Computed values

rVV10 predicts that ordered Hf₀.₅Zr₀.₅Se₁.₇₅Te₀.₂₅ (Cm, #8) (+2% uniaxial strain parallel to [001]) has a calculated E_g of 0.0 eV.